{"formula": "B5N2PAs2", "sg": "Cm", "case": "neutral V_N (site 1 of 2), 30-atom host supercell", "xc": "r2SCAN", "net μ_spin per cell [Bohr magnetons]": 1, "largest single-site spin moment (m_max) [Bohr magnetons]": 0.205}
{"formula": "Zn3S2Te", "sg": "P3m1", "xc": "PET-OMat-S (machine-learned potential)", "single-crystal elastic constant C44 [GPa]": 21.99, "Poisson's ratio (Voigt–Reuss–Hill average)": 0.293}
{"formula": "Rb2KRhCl6", "sg": "P-3m1", "case": "neutral H_i, 30-atom host supercell", "xc": "r2SCAN", "net μ_spin per cell [Bohr magnetons]": 1, "largest single-site spin moment (m_max) [Bohr magnetons]": 0.749}
{"formula": "Pb8S3Se3Te2", "sg": "Pm", "case": "neutral F_i, vs. pure elements, 32 atoms/cell", "xc": "LDA", "remark": "doubtful: it includes the strain energy of another functional's geometry", "formation energy E_f [eV]": -2.39}
{"formula": "ε-iron monosilicide", "sg": "P213", "case": "Zn_Fe, sublattice concentration 1/16", "xc": "r2SCAN", "substitution energy E_sub [eV]": 1.30}
{"formula": "(1 0 1)-oriented Zr4NbGa3 surface", "sg": "I4/mcm", "case": "t_film = 4.7 Å", "xc": "PBEsol", "D(E) averaged from about 0.2 eV below to about 0.2 eV above EF [states/eV per atom]": 0.852}
{"formula": "Pd5AgSn3", "sg": "P63/mcm", "case": "neutral V_Sn, vs. pure elements, 36 atoms/cell", "xc": "r2SCAN+SOC", "remark": "doubtful: it includes the strain energy of another functional's geometry", "formation energy E_f [eV]": 1.55}
{"formula": "Nb2Ir2In", "sg": "P4/mbm", "case": "Sn_In, sublattice concentration 1/6", "xc": "r2SCAN", "D(E) averaged from about 0.4 eV below to about 0.4 eV above EF [states/eV per atom]": 0.488}
{"formula": "(0 0 1)-oriented ScAu2Si surface", "sg": "Cmcm", "case": "t_film = 6.9 Å", "xc": "PBEsol", "remark": "doubtful: the cells may differ in a second way, such as a distortion that only some of them made, so their differences needn't come from the stated change", "surface energy σ [J m⁻²]": 1.56}
{"formula": "Pt2PdCu3", "sg": "P4/mmm", "case": "(110) surface, 7.7 Å film", "xc": "HSE06", "remark": "doubtful", "D(E) averaged from about 0.2 eV below to about 0.2 eV above EF [states/eV per atom]": 0.403}
{"formula": "TiW8", "sg": "I4/mmm", "case": "(110) surface, 13.4 Å film", "xc": "EAM (force field)", "surface energy σ [J m⁻²]": 2.65}
{"formula": "Hf2Ta4Si3Ge", "sg": "Amm2", "xc": "r2SCAN", "D(E) averaged from about 0.4 eV below to about 0.4 eV above EF [states/eV per atom]": 0.269, "polycrystalline shear modulus in the Voigt-Reuss-Hill approximation [GPa]": 127.2, "isotropic Young's modulus in the Voigt–Reuss–Hill (VRH) scheme [GPa]": 313.8, "mixing enthalpy with respect to P4/mbm HfTa2Si2 and P4/mbm HfTa2Ge2 [meV per atom]": -0.091, "Poisson's ratio (Voigt–Reuss–Hill average)": 0.233, "longitudinal acoustic velocity (polycrystalline average) [km/s]": 5.405}
{"formula": "Zr6GaBi2", "sg": "P-62m", "case": "neutral V_Bi, vs. pure elements, 27 atoms/cell", "xc": "N12", "remark": "doubtful: it includes the strain energy of another functional's geometry", "formation energy E_f [eV]": 3.98}
{"formula": "Sr5N2S2", "sg": "C2/m", "xc": "LDA", "electron band mass [m_0]": 0.27}
{"formula": "Te2O3ClF", "sg": "P1", "xc": "SevenNet-0+D3(BJ) (machine-learned potential)", "formation energy [eV per atom]": -1.24}
{"formula": "ScBi2SbSe6", "sg": "Cm", "xc": "r2SCAN", "mh* (harmonic average over directions) [m_0]": 0.655}
{"formula": "HfSn2S6", "sg": "P-31m", "case": "sheet, 3 layers", "xc": "rVV10", "remark": "doubtful: the cells may differ in a second way, such as a distortion that only some of them made, so their differences needn't come from the stated change", "electron affinity χ [eV]": 6.07}
{"formula": "Bi2Ge3O9", "sg": "P63/m", "case": "W_Bi, sublattice concentration 1/4", "xc": "mTASK", "calculated HOMO-LUMO gap [eV]": 2.230}
{"formula": "(0 1 0)-oriented HfSnGe2O8 surface", "sg": "Imm2", "case": "t_film = 9.9 Å", "xc": "r2SCAN", "ionisation energy [eV]": 7.36}
{"formula": "La3Cu2Al3", "sg": "P21/m", "case": "Pb_Al (9-fold site), sublattice concentration 1/12", "xc": "SOGGA", "D(E) averaged from about 0.4 eV below to about 0.4 eV above EF [states/eV per atom]": 0.812}
{"formula": "Ta4SeS11", "sg": "Pm", "xc": "rev-vdW-DF2", "D(E) averaged from about 0.4 eV below to about 0.4 eV above EF [states/eV per atom]": 0.178}
{"formula": "Ca4Ir", "sg": "Pm-3m", "case": "Fe substituting for Ir, 1 in 8", "xc": "r2SCAN", "length of lattice vector a [Å]": 5.610, "avg. dopant–NN distance (6 neighbors) [Å]": 2.882, "relative change in mean atomic volume [%]": 0.818}
{"formula": "NbV3Cr2Co2", "sg": "I4mm", "xc": "r2SCAN+rVV10", "remark": "doubtful", "volume [Å³ per atom]": 12.7}
{"formula": "chromium diarsenide", "sg": "C2/m", "xc": "PBEsol", "volume [Å³ per atom]": 14.8}